Simulation summary

| Crystal | Space group | Functional | Remark | Result | experiment |
|---|---|---|---|---|---|
| AgZn2GaSe4 | I-4 | HSE06 hybrid DFT | - | theoretical band-gap energy 1.6 eV | - |
| Zn2SnSe4 | I-4 | r²SCAN+rVV10 | - | theoretical density 5.35 g/cm³; energy relative to the most stable decomposition products 27 meV/atom; cohesive energy 3.16 eV per atom | - |
| MgPt5Si | P4/mmm | r2SCAN meta-GGA | - | r2SCAN resistivity of a square wire of width 8 nm at 300 K 21.5 uOhm cm | - |
| PtBeSi | F-43m | r2SCAN meta-GGA | - | average volume per atom 14 Å³ per atom | - |
| RbKO | F-43m | DFT (PBEsol) | - | theoretical band-gap energy 1.6 eV | - |
| RbNa(IO3)2 | Pc | r2SCAN meta-GGA | - | net magnetic moment μ 0.0 Bohr magnetons per atom | - |
| MnAlSi | Fdd2 | r2SCAN meta-GGA | - | average volume per atom 12 Å³ per atom | - |
| LiBeGe | F-43m | linear response in PBEsol | - | EPC constant λ 0.56 | - |
| Zr2Br3Cl3 | P-62m | r²SCAN, of the electrons alone, at long wavelengths | - | n_max − n_min 2.506; index of refraction 2.916 | - |
| Li2MgCl4 | Cmmm | time-dependent LDA | - | main peak position of the TDDFT energy-loss function 19.5 eV | - |
| SmSI | Pmmn | HSE06 hybrid DFT | 4f levels left out | theoretical band-gap energy 3.5 eV | - |
| LiGe2As3 | Cc | r²SCAN+D4 | - | m*_DOS,e 0.37 m_0; minimum interband spacing to the next-higher band over near-edge electron states 0.62 eV; lightest principal electron mass 0.15 m_0; effective electron mass mn* in the direction of largest mass 0.31 m_0; vertical energy gap from the conduction band edge to the next band up 0.74 eV; valence-band DOS effective mass 0.52 m_0 | - |
| Tl3MoH5TeO9 | P1 | r²SCAN+rVV10 | - | theoretical density 5.95 g/cm³; energy relative to the most stable decomposition products 34 meV/atom; cohesive energy 4.04 eV per atom | - |
| Cs2PoSeS | C2/m | HSE06 hybrid DFT | - | theoretical band-gap energy 1.1 eV | - |
| Zr3F11 | C2 | r2SCAN meta-GGA | - | average volume per atom 13 Å³ per atom | - |
| TaSeS | R3m | r2SCAN meta-GGA | - | net magnetic moment μ 0.0 Bohr magnetons per atom | - |
| Li5Pt3Sb3 | R3m | r2SCAN meta-GGA | - | E_form -0.6 eV per atom | - |
| InPb | R-3m | anisotropic Eliashberg theory in r²SCAN | - | superconducting transition temperature from anisotropic Eliashberg theory with the r2SCAN functional 6.2 K | InPb (phase not stated): superconducting temperature 6.65 K |
| Si2(CN2)N2 | Aea2 | r²SCAN+D4 | - | conduction-band effective mass 1.05 m_0 | - |
| K2Sc2Se3S | P21/m | r²SCAN+rVV10, with polar phonons by Feynman's polaron | - | large-polaron mass m_pol (holes) 0.683 m_0 | - |
| KTi3Bi3Te | Fmm2 | r2SCAN meta-GGA | - | square root of the Fermi-surface average of v_F² 3.29 10⁵ m/s; plasma frequency anisotropy ωp,mid/ωp,min 5.6 | - |
| Ag2BrCl | Amm2 | HSE06 with spin-orbit coupling | - | difference between the direct and fundamental band gaps (HSE06+SOC) 0.45 eV; Eg(HSE06) − Eg(HSE06+SOC) 0.04 eV | - |
| Ta3S | P4/nmm | r2SCAN meta-GGA | - | E_form -0.5 eV per atom | - |
| LiMgCdIn | Pmn21 | r2SCAN meta-GGA | - | flat-surface solar absorptance 24 %; quasi-static Q_LSPR (−ε1/ε2) at 250 nm 2.64; R(250 nm) 77 %; light transmittance τv of a layer of thickness 10 nm under daylight illumination 17 %; reflectance difference between polarizations at 250 nm 0 points; second-highest principal plasma energy divided by the highest 0.89 | - |